Calculated properties

[HSE] Lu₂GaScO₆ (space group P4/mmm), 10 GPa: calculated E_gap = 4.20 eV
[HSE] MoTeSe, sheet: calculated E_gap = 1.65 eV
[HSE06@PBE] In₂Ga₂SSe₃ (space group P3m1): calculated E_gap = 1.27 eV
[GGA-PBEsol] HfTa₂Nb₂N₅ (space group I4mm), under biaxial strain of -0.75% in the (001) plane: calculated E_gap = 0.00 eV